Simulation summary

DFT (LDA) gives TaMo3S8 (P-6m2, No. 187) (+1.5% biaxial strain in the (0001) plane) (remark: doubtful) a density of states within about 0.4 eV of the Fermi level of 0.177 states/eV per atom.
SevenNet-0 (machine-learned potential) gives Cr2MnP3 (P-3m1, No. 164) (remark: doubtful: it relaxed to a cell whose proportions differ from the given one's by over 8%) an elastic constant C44 of 136.8 GPa, a Poisson's ratio (Hill average) of 0.318, a longitudinal speed of sound in a polycrystal of 6.603 km/s, a transverse speed of sound in a polycrystal of 3.409 km/s and an elastic Debye temperature of 495.5 K.
PET-MAD-S 1.6 (machine-learned potential) predicts that Pt3NiSi4 (Pm) (-1% biaxial strain in the (001) plane) has an energy relative to the unstrained cell of 2.319 meV/atom and a mean in-plane stress, positive in tension of -2.624 GPa.
PBE+U predicts that NaLuCo2F8 (I422, No. 97) has a lattice constant a of 5.342 Å and a lattice constant c of 10.38 Å.
DFT-PBEsol predicts that CoAl (R-3m) (spins alternating (11-20) planes) has a density of states within about 0.4 eV of the Fermi level of 1.046 states/eV per atom, a largest spin moment on one atom of 0.000 μB and an energy relative to the ferromagnetic start of 10.85 meV per Co atom.
DFT (LDA) gives Pb4SeTe3 (R-3m, No. 166) (+1.2% biaxial strain in the (0001) plane) a lattice constant a of 4.512 Å, a lattice constant c of 43.04 Å, a density of 8.474 g/cm³, a mean distance to the nearest neighbour of 3.145 Å, a shortest distance from Te to its first shell of neighbours of 3.195 Å and a longest distance from Te to its first shell of neighbours of 3.201 Å.
DFT-PBEsol gives MgZn3S2Se2 (P3m1, No. 156) (+3% uniaxial strain along [1-100]) a hole mass (harmonic mean over directions) of 0.403 m_e, an energy relative to the unstrained cell of 4.233 meV/atom and a uniaxial stress, positive in tension of 2.181 GPa.
DFT-PBE gives CrMn2BSi (I4/mcm, No. 140) a lattice constant a of 5.246 Å and a lattice constant c of 8.133 Å.
DFT-PBE predicts that In3Li5O4 (Pm) has a volume of 16 Å³/atom.
GFN1-xTB (tight binding) gives MoSSe (P-6m2, No. 187) (-2.4% uniaxial strain along [1-100]) (remark: doubtful: it relaxed to a cell whose proportions differ from the given one's by over 8%) a volume of 19 Å³/atom.
DFT-r2SCAN gives Ba2TiMoO6 (Fm-3m, No. 225) a formation energy of -3.0 eV/atom.
MEAM (force field) predicts that FeCo3 (P4/mmm) has an energy relative to the Pmm2 structure of 43.98 meV/atom.
PET-OMAD-S (machine-learned potential) predicts that AgTaN2 (R-3m) (remark: without LO-TO splitting) has a highest zone-center phonon frequency of 637 cm-1.
PET-OMAD-S (machine-learned potential) gives SbInSeTe2 (R3m, No. 160) (remark: doubtful: it includes the strain energy of another functional's geometry) a formation energy of -0.3 eV/atom.
PBE0 predicts that InGaAlAs3 (P3m1) has a calculated band gap of 1.7 eV.
r2SCAN+rVV10 predicts that TaWS2Se2 (P3m1, No. 156) (-1.5% biaxial strain in the (0001) plane) has a lattice constant a of 3.261 Å, a lattice constant c of 12.78 Å, a density of 8.276 g/cm³, a mean distance to the nearest neighbour of 2.468 Å, a shortest distance from W to its first shell of neighbours of 2.418 Å and a longest distance from W to its first shell of neighbours of 2.530 Å.
DFT-PBEsol gives Mo3Si5C8 (P3m1, No. 156) (+1.5% biaxial strain in the (0001) plane) a density of states within about 0.4 eV of the Fermi level of 0.423 states/eV per atom.
DFT-PBEsol gives Pb9Si2C5 (Pm, No. 6) a density of states within about 0.4 eV of the Fermi level of 0.400 states/eV per atom.
DFT-PBEsol predicts that Mg6ZnO7 (R-3m, No. 166) (-0.75% biaxial strain in the (10-10) plane) has a hole mass (harmonic mean over directions) of 1.624 m_e, an energy relative to the unstrained cell of 1.378 meV/atom and a mean in-plane stress, positive in tension of -2.861 GPa.
DFT-PBEsol gives Pt (platinum) a bulk modulus of 285 GPa. Measurements on it find a bulk modulus of 282.7 GPa (fcc, 298 K, derived from single-crystal elastic constants).
DFT-PBEsol predicts that MgZn3O4 (P3m1, No. 156) (+2% biaxial strain in the (0001) plane) has a lattice constant a of 3.316 Å, a lattice constant c of 10.13 Å, a density of 4.895 g/cm³, a mean distance to the nearest neighbour of 1.988 Å, a shortest distance from Mg to its first shell of neighbours of 1.980 Å and a longest distance from Mg to its first shell of neighbours of 1.995 Å.
rev-vdW-DF2 gives MgCuO2 (P4mm, No. 99) a density of 3.732 g/cm³, a mean distance to the nearest neighbour of 1.966 Å, a lattice constant a of 3.905 Å, a lattice constant c of 10.49 Å and a mean distance from the Cu site to its 4 nearest neighbours of 1.971 Å.
DFT-r2SCAN gives Zr3NbMo2N6 (Cm, No. 8) (+0.5% biaxial strain in the (010) plane) a volume of 12 Å³/atom.
DFT-r2SCAN predicts that NbMoCN (P3m1, No. 156) has a volume of 11 Å³/atom.